spinel zinc thioaluminate by PBE+rVV10L -> mh* (harmonic average over directions) 0.637 m0
W₃CP₂ [R32] by PBEsol -> density 13.35 g/cm3, average nearest-neighbor distance ⟨dNN⟩ 2.338 Å, a-axis lattice constant 5.424 Å, unit-cell parameter c 9.161 Å, avg. NN distance at the W site (6 neighbors) 2.372 Å